DFT results

## CdPtO3 (Cmcm)
hybrid DFT (HSE06) results
formation energy: -0.72 eV atom⁻¹

## CuB2O4 (I-42d)
DFT (r2SCAN) results
formation energy: -2.09 eV atom⁻¹

## hP12-WB2
DFT (r2SCAN) results
formation energy: -0.33 eV atom⁻¹

## Al4SiTe4 (I-4)
HSEsol results
formation energy: -0.43 eV atom⁻¹

## PbZrMoO6 (R3m)
DFT (r2SCAN) results
formation energy: -2.40 eV atom⁻¹

## λ-Ta2O5
r²SCANh results
formation energy: -3.08 eV atom⁻¹
experiment: Ta2O5 (phase not stated): formation enthalpy = -2050 kJ/mol (298 K)

## LaTh3C2N2 (R-3m)
DFT (r2SCAN) results
formation energy: -1.06 eV atom⁻¹

## KAl(CN2)2 (Pnma)
r²SCAN+rVV10 results
formation energy: -0.63 eV atom⁻¹

## CoGe (P6/mmm)
DFT-PBEsol results
formation energy: -0.29 eV atom⁻¹

## Cs2Zn3Sn2Bi6 (I-43m)
DFT (r2SCAN) results
formation energy: -0.16 eV atom⁻¹

## V3SbO10 (P1)
r²SCAN+rVV10 results
formation energy: -2.24 eV atom⁻¹

## K3Li2AlGe2S8 (P1)
DFT (r2SCAN) results
formation energy: -1.15 eV atom⁻¹

## YGaSi (Cmcm)
DFT (r2SCAN) results
formation energy: -0.60 eV atom⁻¹

## CuSbTeSe (P3m1)
hybrid DFT (HSE06) results
formation energy: -0.18 eV atom⁻¹

## Co2Ti9N2I5 (P-4m2)
DFT (r2SCAN) results
formation energy: -0.85 eV atom⁻¹

## Ca2In2O5 (Pnma)
DFT (r2SCAN) results
formation energy: -2.41 eV atom⁻¹

## TbFe4As3 (C2/m)
DFT (r2SCAN) results
formation energy: -0.40 eV atom⁻¹

## RbBa2Bi2O7 (I4/mmm)
DFT (r2SCAN) results
formation energy: -1.88 eV atom⁻¹

## AlSi3O3N3 (Amm2)
DFT (r2SCAN) results
formation energy: -2.06 eV atom⁻¹

## NaSn3OsF3 (R3m)
DFT (r2SCAN) results
formation energy: -1.57 eV atom⁻¹

## ZnGe5As2 (P-4m2)
r²SCANh results
formation energy: -0.10 eV atom⁻¹

## ordered Sn0.25Ge0.25Si0.5 (I2_12_12_1)
DFT (r2SCAN) results
formation energy: 0.07 eV atom⁻¹

## Be4B6O12S (P6_3mc)
DFT (r2SCAN) results
formation energy: -2.50 eV atom⁻¹

## Ni7O8 (Cmmm)
r²SCAN+U results
formation energy: -1.14 eV atom⁻¹